Calculated properties

* cubic double perovskite Sr2CrTaO6: hybrid DFT (HSE06) computed minimum vertical gap between the valence and conduction bands 4.12 eV, computed SOC-corrected band gap 3.79 eV
* C18H26N4NiO4 (space group P-1): hybrid DFT (HSE06) computed minimum vertical gap between the valence and conduction bands 4.55 eV
* C18H38N4O7 (space group C2): hybrid DFT (HSE06) computed minimum vertical gap between the valence and conduction bands 6.49 eV, computed SOC-corrected band gap 6.35 eV
* C16H15NO8 (space group P-1): hybrid DFT (HSE06) computed minimum vertical gap between the valence and conduction bands 3.25 eV, computed SOC-corrected band gap 3.15 eV